DFT results

When a surface Hf atom (bonded to 6 O, and to O of the adsorbate; 1.7 Å below the adsorbate-free surface's top heavy atom) beside the adsorbed product of the step O-H* + O-Hf(OtBu)3* → (O)2Hf(OtBu)2* + tBuOH (earlier: Hf(OtBu)4 binds at O-H and loses OtBu as tBuOH) on monoclinic HfO<sub>2</sub>(-111) hydroxylated to 2.3 bridged and 2.3 terminal OH groups/nm² (surface coverage 0.76 nm⁻²) is calculated with PBEsol ΔSCF on r2SCAN+rVV10 geometries (remark: its lab check passed, but had no case like this; its calibration, in a metal, may not carry over; the product may have lower forms; less sure for a transition metal in a compound), the core-level Hf 4f7/2 binding energy (from the vacuum level of the adsorbate-free surface, calibrated to one measured line) is 21.20 eV.